Simulation summary

According to r2SCAN on HSE06 geometries, a C substitutional on O in magnesium oxide (MgO) in No. 225 (charge +2, spin 1, about C2v symmetry, nucleus: Mg with 5 O at 1.90 to 2.16 Å and 1 C at 2.10 Å, 2.1 Å from the atom with the most spin, mean of 2 alike) (remark: this charge is never the stable one; the isotropic part lacks core polarization) has an isotropic HFCC of magnesium-25 of 1.04 MHz and an anisotropic ²⁵Mg hyperfine coupling constant b (A∥ = a + 2b) of -0.81 MHz.